Simulation summary

Experiment gives MoS2 (molybdenite, P63/mmc) a density of 4.9982 g/cm³ (299 K, X-ray diffraction). When MoS2 in R-3m, rhombohedral is calculated with r²SCAN+rVV10, the lattice constant a is 3.191 Å, the lattice constant c is 18.32 Å, the density is 4.937 g/cm³, the mean distance to the nearest neighbour is 2.419 Å and the mean distance from Mo to its 6 nearest neighbours is 2.419 Å.